DFT results

compound & space group & case & functional & remark & work function φ [eV] \\
\hline
ScNiAlN & P4/nmm & (100) surface, 9.9 Å film & LDA & - & 3.74 \\
(11-20)-oriented Ag4CuIn3 surface & P3m1, trigonal & 4.6 Å thick film & r2SCAN & - & 4.44 \\
TiTe5 & Cmcm, orthorhombic & atomically thin sheet, 2-layer slab & r2SCAN & doubtful & 4.45 \\
(110)-oriented SrSn4 surface & Cmcm, orthorhombic & 13.7 Å thick film & PBEsol & - & 3.38 \\
(11-20)-oriented LaCo2 surface & P6/mmm, hexagonal & 9.7 Å thick film & PBEsol & - & 3.36 \\
(010)-oriented ReFeP surface & Pnma, orthorhombic & 7.5 Å thick film & PBEsol & - & 4.96 \\
Ag3Cu & - & thin (110)-oriented layer, slab thickness ca. 8 Å, Miller indices {100} referred to the underlying cubic lattice & PBEsol & doubtful & 4.35 \\
Sc2HfCu & - & thin (110)-oriented layer, ~9 Å thick, indexed on the ordered crystal's axes, outermost Cu replaced by Mn & r2SCAN & doubtful & 3.56 \\
(100)-oriented YIrZn surface & Cmcm, orthorhombic & 8.3 Å thick film & r2SCAN & - & 3.37 \\
(11-20)-oriented Y2CuAl3 surface & P3m1, trigonal & 8.9 Å thick film & r²SCAN+D3(BJ)-ATM & - & 3.90 \\
Ag2In & - & thin (101)-oriented layer, approximately 8 Å thick, {610} in cubic notation, with tin replacing the outermost indium & r2SCAN & - & 4.41 \\
(111)-oriented Ti6Sn2O surface & Fm-3m, cubic & 19.1 Å thick film & HSE06 & - & 4.35 \\
(110)-oriented HfZn2Ga2 surface & Cmcm, orthorhombic & 7.6 Å thick film & r2SCAN & - & 4.02 \\
(101)-oriented BaCaGa surface & P4/nmm, tetragonal & 17.2 Å thick film & vdW-DF3-opt2 & - & 2.63 \\
(100)-oriented Ti8In surface & I4/mmm, tetragonal & 17.7 Å thick film & PBEsol & - & 3.38 \\
(110)-oriented Sc5PdNi4 surface & P4/mmm, tetragonal & 8.9 Å thick film & AM05 & - & 2.84 \\